Simulation summary

| Compound | System | Method | Remark | Result |
|---|---|---|---|---|
| α-cristobalite SiO2(101) surface with 4.9 single silanol groups per nm² | band of the antisymmetric Si-H stretch of SiH3 bonded to O (one mode per cell) at the reacting site after the step Hf-O-H* + SiH3(NiPr2) → Hf-O-SiH3* + HNiPr2 (earlier: HfCl4 binds at O-H and loses Cl as HCl, then H2O replaces the grafted group's Cl with OH, releasing HCl (three times)), 1.6 nm² supercell | r²SCAN+rVV10 | not checked against measurements; the product may have lower forms | IIR per cell (E ⊥ surface) 11 km/mol |
| otherwise H-covered Si(001)-2×1 | band of the symmetric C-H stretch of CH3 bonded to Ge (one mode per cell) at the reacting site after the step SiH3CH3(g) → SiH3* + CH3* (at the two atoms of one dimer (bare Ge and bare Ge)), 2.4 nm² cell | PBEsol | not checked against measurements; the product may have lower forms; rough, from few k-points | integrated IR absorption intensity per cell, summed over both in-plane polarisations 0.0 km/mol |